* Ca3Mo2O7 (calcium molybdenum oxide) (space group Cc): an independent-particle absorption spectrum (r2SCAN+U) theoretical maximum solar cell efficiency for a film 100 nm thick 15.4 %
* Cu5O2(AsO4)2 (space group P-1): an independent-particle absorption spectrum (r2SCAN+U) theoretical maximum solar cell efficiency for a film 100 nm thick 14.2 %
* CuZnW2O8 (copper zinc tungsten oxide) (space group P-1): an independent-particle absorption spectrum (r2SCAN+U) theoretical maximum solar cell efficiency for a film 100 nm thick 8.7 %
* CuV2O6 (copper vanadium oxide) (space group P-1): an independent-particle absorption spectrum (r2SCAN+U) theoretical maximum solar cell efficiency for a film 100 nm thick 7.8 %